DFT results

amorphous InGaZnO4 with a low mass density of 5.53 g cm⁻³, O atom (bonded to 3 In and 1 Zn; 3.14 Å from the defect) at an O vacancy holding one H (charge +1; as H on metal; the missing O was bonded to 1 In and 2 Zn; nearest metals Zn at 1.5 Å, Zn at 1.6 Å, In at 2.5 Å, Ga at 2.9 Å and Zn at 3.4 Å)
functional: r2SCAN
remark: such values missed their lab check; a learned potential made the glass
NQCC C_Q for ¹⁷O: 3.06 MHz
electric field gradient asymmetry parameter: 0.82